## Si40O40N18C10H14 model of amorphous SiOCN with 11 at.% hydrogen, reaction Si-N + H2 → Si-H + H-N of one molecule with one Si-N bond, for one 1.77 Å bond taken as typical, with N (3-fold coordinated by Si, at 107° and 122° to the bond) displaced from the attacked Si (coordinated to 1 O, 2 N and 1 C)
r²SCAN on r²SCAN+rVV10 geometries results
remark: not checked against measurements; the glass is a bond-switching model
energy of the pre-reaction complex relative to the gas-phase molecule and the bare glass: 1.45 eV

## H-terminated Si(111) with one H per top-layer Si atom, etch step (*Si)Si(OH)3 + HF(g) → *SiH + SiF(OH)3(g) (HF breaking the last Si-Si back bond; once the site has reacted with 2 H2O), lateral cell area of 1.15 nm²
transition-state theory on RPBE//r²SCAN+rVV10 results
remark: r2SCAN+rVV10 missed its lab check on barriers
log10 of the rate in s⁻¹ at which a free site reacts over the barrier with the gas at 1 Torr, 25 °C: -21.9
log10 of the rate in s⁻¹ at which a free site reacts over the barrier with the gas at 1 Torr, 250 °C: -11.5
log10 of the rate in s⁻¹ at which a free site reacts over the barrier with the gas at 1 Torr, 600 °C: -5.9
common logarithm of the elementary-step rate constant in s⁻¹ at 25 °C, referenced to the adsorbed state: -15.9
common logarithm of the elementary-step rate constant in s⁻¹ at 250 °C, referenced to the adsorbed state: -3.8

## monoclinic zirconium oxide, tellurium at the oxygen position, 3-fold Zr-coordinated O site, mean distance 2.09 Å, total magnetic moment 0 μB for q = +2 and 1 μB for q = +1, metastable configuration for q = +1
HSE06 results
remark: it has rearranged away from the named sites; one charge is never the lowest (negative U); from an extrapolated curve; such barriers missed their lab check, and real ones can be far lower
classical electron-capture energy barrier from the crossing of the configuration-coordinate curves, initial charge +2: 0.04 eV

## adsorbed SiH3I on Si-terminated tetragonal WSi2(112)
rev-vdW-DF2 results
ΔE_ZPE upon adsorption: 0.02 eV
total net Bader charge summed over the adsorbate atoms: 0.07 e
work function change upon adsorption at one adsorbate per 1.24 nm²: -0.44 eV
highest harmonic wavenumber of the adsorbate: 2194 cm⁻¹

## siloxane-bridged α-quartz SiO2(0001) with 4.9 HCl/nm² adsorbed on the bare surface, reaction HCl(g) → HCl(surface, split or whole), lateral cell area of 1.44 nm²
r²SCAN+rVV10 results
remark: not checked against measurements; a rebuilt layer, which a real surface needn't reach
mean reaction energy between zero coverage and this coverage: -0.80 eV
average reaction energy from 3.5 per nm² to this coverage: -0.93 eV

## wurtzite GaN [P63mc], Mn on Ga's site next to a vacancy of Ga, net spin 2 μB at charge -1 and 3 μB at charge -2
HISS + one-dimensional multiphonon theory with HSE06 coupling results
remark: the spin is unsure; may be a broken-symmetry spin state; from an extrapolated curve; other routes probably dominate; such values missed their lab check badly, and real capture can be far faster
σ_n(T = 300 K) for direct multiphonon capture of an electron at a defect of charge -1: 6.5e-23 cm²

## Si0.5Ge0.5(100)(2×1) at 1 ML Cl coverage (one Cl on each dimer atom), reaction SiH4 → SiH3* + H* (opening one of the surface's Si-Ge bonds), 1.22 nm² periodic slab, gas held at 10 Pa
transition-state theory on ωB97M-V//r²SCAN+rVV10 results
remark: r2SCAN+rVV10 missed its lab check on sticking probabilities; one random arrangement of the alloy; the product can fall back, so it assumes a further step that takes 1 s; with estimated vibrations
log10 of the net turnover frequency in s⁻¹ at 150 °C, neglecting competing reactions: -20.7
log10 of the net turnover frequency in s⁻¹ at 250 °C, neglecting competing reactions: -16.4
log10 of the net turnover frequency in s⁻¹ at 350 °C, neglecting competing reactions: -14.4
log10 of the net turnover frequency in s⁻¹ at 450 °C, neglecting competing reactions: -14.0

## pristine RuAl (110) facet, surface Ru atom (bonded to 6 Al and 4 Ru, and to Si and Cl of the adsorbate; 0.2 Å above the adsorbate-free surface's top heavy atom) beside reacted SiHCl3 (split into Cl2Si (on Ru), H (on Ru) and Cl (on Al and Ru)), adsorption density 1.00 nm⁻²
RPBE ΔSCF on r²SCAN+rVV10 geometries results
remark: its lab check passed, but had no case like this; its calibration, in a metal, may not carry over; other products may be lower
Ru 3d5/2 core-level binding energy relative to E_F (calibrated against one experimental peak): 279.00 eV

## cubic TaC (tantalum monocarbide) [Fm-3m], migration of the ruthenium interstitial
r²SCAN results
remark: not checked against measurements
migration barrier in all three dimensions: 1.15 eV
highest saddle-point energy along the Ru diffusion path relative to bulk Ru: 10.06 eV

## the gas-phase dissociative electron attachment e⁻ + BH(NH3) → B(NH3)⁻ (as loosely held pieces) + H
ωB97M-V//ωB97X-D3(BJ) results
remark: not checked against measurements; a ground state's spin is unsure
0 K thermochemical threshold energy: -0.08 eV

## reaction dmap* → CH3N(CH3)CH2C(CH3)O* + H* on Ni/Si-terminated NiSi(010) (axes b < a < c), dmap: 1-dimethylamino-2-propoxide
rev-vdW-DF2 results
remark: the barrier may be too low, as DFT didn't follow the whole path
breaking C-H bond distance at the TS: 1.68 angstrom
abs(ν_imag) at the TS, rigid slab: 530 cm⁻¹
Bader charge on the adsorbate in the transition state (net): -1.05 e
ZPE correction to the forward barrier: -0.18 eV

## β-Si3N4 (0001) facet functionalized with NH2 at 6.0/nm² and NH at 6.0/nm², surface N atom (bonded to H and Si, and to W of the adsorbate; accepting an H bond from N, donating an H bond to N; level with the adsorbate-free surface's top heavy atom) beside the adsorbed product of the step N-H* + W(NtBu)2(NMe2)2 → N-W(NtBu)2(NMe2)* + HNMe2, adsorption density 0.67 nm⁻²
HSE06 ΔSCF on r²SCAN+rVV10 geometries results
remark: its lab check passed, but had no case like this; the product may have lower forms
E_B(N 1s) (adsorbate-free surface E_vac = 0, calibrated to one experimental line): 400.95 eV
ΔBE(N 1s) vs. the substrate peak: 0.51 eV